Computed values

* α-Al2O3 [R-3c], As on O's site, net spin 0 μB at charge +3 and 1 μB at charge +2, in a metastable form at charge +3: DFT-HSE06 (remark: it has rearranged away from the named sites; one charge is never the lowest (negative U); such barriers missed their lab check, and real ones can be far lower) Marcus activation energy for electron capture by the defect in charge state +3 1.08 eV, classical activation energy for hole capture at charge +2, from the CC diagram 0.26 eV, Marcus-theory energy barrier to hole capture, initial charge +2 0.09 eV
* cubic nickel [Fm-3m], I interstitial (Iᵢ), FM, alternative low-energy site, kick-out configuration with I on an Ni site and the displaced Ni pushed out, I with 13 Ni neighbours, host Ni off their lattice positions, 0.00 Å from the closest ideal Ni site: RPBE QTAIM atomic charge q(I) 0.02 e, Bader atomic volume of iodine 18.3 Å³, magnetic moment on the I atom 0.04 μ_B, net magnetic moment change vs. the perfect lattice -2.9 μ_B